Compound; Case; Method; q_Bader(Li, reacting atom) at the TS [e]; q_Bader(F, reacting atom) at the TS [e]; q_Bader(Si, reacting atom) at the TS [e]; q_Bader(Cl, reacting atom) at the TS [e]
(100) surface of LiF; ligand transfer F* + SiCl(CH3)3 → Cl* + SiF(CH3)3, which hands Cl to a top Li atom (originally bonded to 5 F), in-plane supercell area: 1.18 nm2; r²SCAN+rVV10; 0.91; -0.92; 2.95; -0.80